Calculated properties

With r²SCAN+SOC, we obtain for a PdAg5(100) slab [Cmmm, no. 65] (4.0 Å film) (remark: doubtful) a mean density of states in a window of roughly ±0.2 eV centred on E_F of 0.310 states/eV per atom. Calculations on TaPd [P4/nmm, no. 129] with MGGAC yield a mean density of states in a window of roughly ±0.2 eV centred on E_F of 0.504 states/eV per atom and an average v_F of 5.008 10⁵ m/s. Calculations on Mg2Pt [I4/mcm, no. 140] with GGA-PBEsol (remark: doubtful) yield a mean density of states in a window of roughly ±0.2 eV centred on E_F of 0.201 states/eV per atom. With HSE, we obtain for a Sr2Cu(101) slab [I4/mcm, no. 140] (5.1 Å film) a mean density of states in a window of roughly ±0.2 eV centred on E_F of 0.720 states/eV per atom. Calculations on a Ta3Ru4Al(11-20) slab [R-3m, no. 166] (8.7 Å film) with GGA-PBEsol yield a mean density of states in a window of roughly ±0.2 eV centred on E_F of 0.568 states/eV per atom. Calculations on a Ni(111) slab [Fm-3m, no. 225] (8.0 Å film) with r²SCAN yield a mean density of states in a window of roughly ±0.2 eV centred on E_F of 1.215 states/eV per atom, a spin polarisation near the Fermi level of -76.04 % and a largest atomic spin magnetic moment of 0.787 μ_B. Calculations on the (110) surface of Hf3TaNi2 [Fmm2] (4.4 Å film) with r²SCAN yield a mean density of states in a window of roughly ±0.2 eV centred on E_F of 1.271 states/eV per atom. With HSE, we obtain for a (100)-oriented film of Zr3Ta2C5 (about 14 Å thick ({211} on the underlying cubic axes), with Cr for the outermost Ta) a mean density of states in a window of roughly ±0.2 eV centred on E_F of 0.202 states/eV per atom, a spin polarisation near the Fermi level of 22.60 % and a largest atomic spin magnetic moment of 2.328 μ_B. With r²SCAN, we obtain for a BaSrCuGe(11-20) slab [R3m, no. 160] (8.6 Å film) a mean density of states in a window of roughly ±0.2 eV centred on E_F of 0.601 states/eV per atom. Calculations on a ZrNiSi2(001) slab [Cmcm, no. 63] (9.6 Å film) with DFT-LDA yield a mean density of states in a window of roughly ±0.2 eV centred on E_F of 0.446 states/eV per atom. With r²SCAN, we obtain for an Ag2ZnF5(001) slab [Cmcm, no. 63] (5.3 Å film) a mean density of states in a window of roughly ±0.2 eV centred on E_F of 0.635 states/eV per atom. With r²SCAN, we obtain for the (101) surface of NiAuSn4 [P4/mmm] (11.2 Å film) (remark: doubtful) a mean density of states in a window of roughly ±0.2 eV centred on E_F of 0.433 states/eV per atom.